Computed values

Task: estimate the DFT-PBE result for Al2Ga4P3As3 (Cm).
Answer: unit cell dimension a 14.75 Å, unit cell dimension b 3.968 Å and length of lattice vector c 9.472 Å

Task: estimate the GFN1-xTB (tight binding) result for P substituting for C (next to 4 Si) in NbSi4C5 (Cm) (1 in 25).
Answer: DOS near EF (about ±0.4 eV) 0.388 states/eV per atom

In experiments on undoped ZnS (zincblende, F-43m), the band gap is 3.68 eV (300 K).
Q: What does revPBE+D3 give for Cu substituting for Zn in zinc-blende ZnS (F-43m) (12.5% Cu) (remark: doubtful: a missing or small moment may come from starting with too little spin, or none)?
A: The calculated largest spacing between adjacent energy levels near the Fermi level is 2.305 eV.

Q: What does DFT-PBE give for a neutral Se-site vacancy (site 2 of 3) in WNbSe3Te (P3m1) (24 atoms/cell) (remark: doubtful)?
A: The DOS near EF (about ±0.4 eV) is 0.279 states/eV per atom.

Q: What does DFT (LDA) give for ReMoS4 (Pm)?
A: The DOS near EF (about ±0.2 eV) is 0.457 states/eV per atom.

Task: estimate the DFT-PBEsol result for a neutral O-site vacancy in alpha-Ga2O3 (R-3c) (40-atom host supercell, Ga-rich regime).
Answer: formation energy E_f 1.56 eV

Task: estimate the DFT-PBE result for a neutral O vacancy (next to 3 Mn) in Zn2Mn3O8 (P63mc) (26-atom cell).
Answer: mean outward NN displacement Δr around the defect 0.002 Å and max. displacement of host atoms 0.045 Å

Task: estimate the DFT-PBEsol result for Cs on the K site in K3B2Nb3O12 (P31m) (1 in every 6 substituted).
Answer: calculated largest spacing between adjacent energy levels near the Fermi level 2.429 eV and calculated ε(lowest unoccupied) − ε(highest occupied) 2.429 eV

Q: What does HSEsol give for In2MgSe4 (R-3m)?
A: The calculated energy band gap is 1.13 eV.

Q: What does DFT-PBEsol give for Ga on the In site (next to 3 As and 1 Sb) in CuPt-ordered InAs0.5Sb0.5 (1 in every 14 substituted)?
A: The DOS near EF (about ±0.4 eV) is 0.064 states/eV per atom.

Task: estimate the DFT-r2SCAN result for a neutral S vacancy (3-fold site) in Sr2SnS4 (Ama2) (28-atom cell) (remark: doubtful: the result may have an error that comes from the set-up or the analysis).
Answer: mean outward NN displacement Δr around the defect -0.364 Å

Q: What does DFT-r2SCAN give for Sn3Pb3S5Se (Cm)?
A: The unit cell dimension a is 14.48 Å, the unit cell dimension b is 4.162 Å, the length of lattice vector c is 12.20 Å and the conventional unit cell angle β is 117.1 °.

Task: estimate the revPBE result for the (100) surface of Ga5AsSb4 (I-4m2) (6.5 Å film).
Answer: electron affinity 4.25 eV

Task: estimate the PET-MAD-S 1.6 (machine-learned potential) result for the (100) facet of Ir3V (I4/mmm) (9.5 Å thin film).
Answer: γ_surf 3.30 J/m2

Q: What does DFT-PBEsol give for Rb2Ca2Cl5Br (Cmmm)?
A: The formation energy from the elements is -2.25 eV/atom.

Q: What does DFT-PBEsol give for a neutral Ce-site vacancy in ceria (CeO2) (Fm-3m) (24 atoms/cell)?
A: The M_tot per cell is 4 μ_B and the largest local spin magnetic moment μ_spin is 0.355 μ_B.